Compound	Symmetry	System	Method	Result
NbRhNi2	P4/mmm	-	v2-sregTM	N(E) within ~0.2 eV of EF 0.519 states/eV per atom; average Fermi velocity 2.322 10⁵ m/s
Mn6Fe3Co2Ni	Cm	(001) biaxial strain, ε = +0.5%	r²SCAN+rVV10	N(E) within ~0.4 eV of EF 1.278 states/eV per atom